Calculated properties

Q: What does HSE06 give for RuSr₂H₆ [Fm-3m, #225]?
A: The computed Eg is 3.64 eV.

Task: estimate the GW (G0W0 from r2SCAN) result for NbSn₂LuO₆ [R3m, #160].
Answer: computed Eg 4.02 eV

Q: What does PBE give for CuIrLaGe₂ [P4/nmm, #129]?
A: The average volume per atom is 19.0 Å^3/atom.

Q: What does PBE give for GaNiFe₂ [P4₂/mmc, #131]?
A: The enthalpy of formation is -0.14 eV atom⁻¹.